First-principles data

At the LDA level, beta-In2Se3 shows a lowest zone-center optical phonon frequency (negative if imaginary) of -43.71 cm⁻¹.
According to PET-OMat-S (machine-learned potential), ScTaFeCo (space group P4mm) has a lowest zone-center optical phonon frequency (negative if imaginary) of 115.4 cm⁻¹.
At the LDA level, orthorhombic CCd3Se (space group Pmmm, #47) shows a lowest zone-center optical phonon frequency (negative if imaginary) of -55.40 cm⁻¹.
At the PBE level, trigonal O9Sn2Sr3Zr (space group P-3m1, #164) shows a lowest zone-center optical phonon frequency (negative if imaginary) of -123.5 cm⁻¹.
At the PBE+D3(BJ) level, orthorhombic BeSeTeZn (space group Pmm2, #25) ((100) biaxial strain, ε = +1.2%) shows a lowest zone-center optical phonon frequency (negative if imaginary) of 42.94 cm⁻¹ and an average electronic part of the relative permittivity of 7.224.
At the r²SCAN level, monoclinic Cu2GaInO4 (space group C2/m, #12) (2.5 GPa) shows a lowest zone-center optical phonon frequency (negative if imaginary) of 98.48 cm⁻¹.
According to PBE+D3(BJ), monoclinic Cl4Zr (space group P2/c, #13) (-3% axial strain in the [100] direction) has a lowest zone-center optical phonon frequency (negative if imaginary) of 51.26 cm⁻¹, an average electronic part of the relative permittivity of 3.403 and a directionally averaged long-wavelength refractive index of 1.845.
At the LDA level, hexagonal Au5Rb (space group P6/mmm, #191) (fixed BaAu5 cell) shows a lowest zone-center optical phonon frequency (negative if imaginary) of 57.96 cm⁻¹.
According to PBE, tetragonal Ba2ISb (space group P4/mmm, #123) ((001) biaxial strain, ε = +0.8%) has a lowest zone-center optical phonon frequency (negative if imaginary) of 34.70 cm⁻¹.
At the GFN1-xTB (tight binding) level, orthorhombic Al3AsGa3P5 (space group Pmm2, #25) shows a lowest zone-center optical phonon frequency (negative if imaginary) of 59.57 cm⁻¹.
At the PET-OMat-S (machine-learned potential) level, L12 GeNi3 (fixed Ni3Mn cell) shows a lowest zone-center optical phonon frequency (negative if imaginary) of 168.8 cm⁻¹.
At the r²SCAN level, marcasite-type OsSb2 shows a lowest zone-center optical phonon frequency (negative if imaginary) of 98.79 cm⁻¹.
According to PET-OMat-S (machine-learned potential), tetragonal BiCl6K2Li (space group P4/mmm, #123) has a lowest zone-center optical phonon frequency (negative if imaginary) of -93.51 cm⁻¹.
At the LDA level, rhombohedral N2SiZn (space group R3m, #160) ((0001) biaxial strain, ε = +1.2%) shows a lowest zone-center optical phonon frequency (negative if imaginary) of 167.5 cm⁻¹.
According to MACE-MPA-0 (machine-learned potential), tetragonal Al2NiTi (space group I4/mmm, #139) (+4.5% axial strain in the [001] direction) has a lowest zone-center optical phonon frequency (negative if imaginary) of 139.1 cm⁻¹.
At the PET-OMat-S (machine-learned potential) level, tetragonal AsNb (space group I41md, #109) (fixed NbP cell) shows a lowest zone-center optical phonon frequency (negative if imaginary) of 160.5 cm⁻¹.
At the vdW-DF-C09 level, w-AlN shows a lowest zone-center optical phonon frequency (negative if imaginary) of 232.1 cm⁻¹.
According to PBE, L10 NiZn (space group P4/mmm) (+2% biaxial strain in the (001) plane) has a lowest zone-center optical phonon frequency (negative if imaginary) of 212.8 cm⁻¹.
According to PET-OMAD-S (machine-learned potential), trigonal N3Sc2Y (space group P-3m1, #164) has a lowest zone-center optical phonon frequency (negative if imaginary) of 152.1 cm⁻¹.
At the PBEsol level, rhombohedral Al2O3 (space group R-3, #148) (+2% axial strain in the [0001] direction) shows a lowest zone-center optical phonon frequency (negative if imaginary) of 271.7 cm⁻¹, an average electronic part of the relative permittivity of 3.157, a directionally averaged long-wavelength refractive index of 1.777 and a birefringence (n_e − n_o) of -0.034. In experiments on unstrained Al2O3 (phase not stated), the electronic permittivity is 3.13 (square of refractive index) and the refractive index is 1.768 (wavelength and polarisation not clearly stated). In experiments on unstrained Al2O3 (sapphire, R-3c), the size of the birefringence is 0.008 (single crystal, at 1053 nm).
According to GFN1-xTB (tight binding), wurtzite AsIn has a lowest zone-center optical phonon frequency (negative if imaginary) of 15.19 cm⁻¹.
At the PBE level, 2H-CuInO2 (space group P63/mmc) shows a lowest zone-center optical phonon frequency (negative if imaginary) of 37.95 cm⁻¹.
At the PBEsol level, fluorite-type In2Pt (1 GPa) shows a lowest zone-center optical phonon frequency (negative if imaginary) of 141.3 cm⁻¹.
At the PBEsol level, trigonal Al2InSb3 (space group P3m1, #156) (-0.5% axial strain in the [0001] direction) shows a lowest zone-center optical phonon frequency (negative if imaginary) of 35.13 cm⁻¹.